{"compound": "AuLiIn2O4", "space_group": "P-6m2", "system": "at 4 GPa", "method": "HSE06 hybrid DFT", "remark": "without LO-TO splitting", "highest Γ-point phonon frequency [1/cm]": 929}
{"compound": "HfSiC2", "space_group": "P6_3mc, #186", "method": "DFT (PBEsol)", "remark": "doubtful", "average electron effective mass [mₑ]": 0.32}
{"compound": "TiHf2S2Se4", "space_group": "P3m1, #156", "system": "-1.5% biaxial strain parallel to (0001)", "method": "rVV10", "DOS within ~0.2 eV of EF [states/eV per atom]": 0.161, "E(ε) − E(0) [meV/atom]": 4.617, "direction-averaged in-plane stress σip (positive for tension) [GPa]": -2.113}
{"compound": "Al4V3MnY2C2", "space_group": "Fmmm, #69", "method": "vdW-DF-cx", "remark": "not the ground state", "DOS within ~0.4 eV of EF [states/eV per atom]": 0.649, "spin polarization around the Fermi energy [%]": -1.22, "max. atomic spin moment ms [μB]": 1.802}
{"compound": "InAl2P2Sb", "space_group": "Imm2", "method": "PBE0-1/3", "calculated Eg (direct) [eV]": 2.096}
{"compound": "Nb2CuCS2", "space_group": "P3m1", "system": "-1% biaxial strain in the (11-20) plane", "method": "DFT (PBEsol)", "DOS within ~0.2 eV of EF [states/eV per atom]": 0.272, "E(ε) − E(0) [meV/atom]": 3.051, "direction-averaged in-plane stress σip (positive for tension) [GPa]": -3.433}
{"compound": "A15 V3Ge", "space_group": "Pm-3n, #223", "method": "DFT (PBEsol)", "DOS within ~0.2 eV of EF [states/eV per atom]": 1.534}
{"compound": "C15 TaV2", "space_group": "Fd-3m", "system": "+1.6% biaxial strain in the (111) plane, other dimensions held", "measured": "unstrained TaV2 (C-15, Fd-3m): band gap = 0 eV (a metal, no gap)", "method": "HSE06 hybrid DFT", "calculated band gap [eV]": 0.00}
{"compound": "TiZr2SiO8", "space_group": "C222, #21", "method": "DFT (PBEsol)", "cell volume per atom [Å3/atom]": 12.0}
{"compound": "Cu2AgSbTe4", "space_group": "I-42m, #121", "system": "-0.75% biaxial strain parallel to (110)", "method": "r2SCAN meta-GGA", "DOS within ~0.2 eV of EF [states/eV per atom]": 0.160, "E(ε) − E(0) [meV/atom]": 0.884, "direction-averaged in-plane stress σip (positive for tension) [GPa]": -0.646}
{"compound": "AuLiCs2F6", "space_group": "I4/mmm, #139", "system": "[110]–[001] shear strain: +2.25%", "method": "r2SCAN meta-GGA", "static dielectric constant κ": 11.4}
{"compound": "Nb2VC2", "space_group": "Immm, #71", "method": "DFT (PBEsol)", "remark": "without LO-TO splitting", "highest Γ-point phonon frequency [1/cm]": 697}